Fe diffusion via vacancies in MoP in P-6m2 (on the Mo sublattice, in a pair with one Mo vacancy) was studied in DFT (r2SCAN), where its Bader charge of Fe in the lowest-energy configuration equals 0.62 e, its magnetic moment of the iron atom in the minimum-energy configuration equals 2.26 Bohr magnetons, its ΔV_rel (ground state) equals -5.1 Å3 and its nearest iron-phosphorus separation in the lowest-energy state equals 2.40 Å.
Fe migration by the vacancy mechanism in Ta in Im-3m (on Ta's site, paired with a vacancy of Ta) was studied in DFT (r2SCAN), where its Bader charge of Fe in the lowest-energy configuration equals -0.85 e, its magnetic moment of the iron atom in the minimum-energy configuration equals 1.59 Bohr magnetons, its ΔV_rel (ground state) equals -15.2 Å3 and its nearest iron-tantalum separation in the lowest-energy state equals 2.76 Å.
Within DFT (r2SCAN), Fe on Ti's site in TiC in Fm-3m is found to have a QTAIM atomic charge q(Fe) of 1.15 e, a local magnetic moment on Fe of 2.33 Bohr magnetons and a nearest Fe–C separation of 2.12 Å.
Within DFT (r2SCAN), Fe on Ta's site in TaSi2 in P6222 is found to have a QTAIM atomic charge q(Fe) of 0.26 e, a local magnetic moment on Fe of 2.17 Bohr magnetons, an Ω_rel of -5.5 Å3, a nearest Fe–Si separation of 2.53 Å and a nearest Fe–Ta separation of 3.25 Å.